Si-I, interstitial germanium atom, in its lowest form at each charge
functional: HSE06
elastic dipole P at charge +2, Fermi level at the valence band maximum, with P_ij = P δ_ij (positive for expansion of the host): 10.1 eV